compound, space group, theory, result
AuSbOS, P2₁, r2SCAN meta-GGA, single-crystal elastic constant C11 37.0 GPa; single-crystal elastic constant C12 11.9 GPa; single-crystal elastic constant C13 8.0 GPa; single-crystal elastic constant C22 15.1 GPa; single-crystal elastic constant C23 12.6 GPa; single-crystal elastic constant C33 38.5 GPa
TlAg₂C₂O₆, P1̄, r2SCAN meta-GGA, distance to the convex hull 72 meV/atom; cohesive energy 4.59 eV atom⁻¹; volumetric mass density 5.48 g/cm^3; formation energy with SOC -0.928 eV atom⁻¹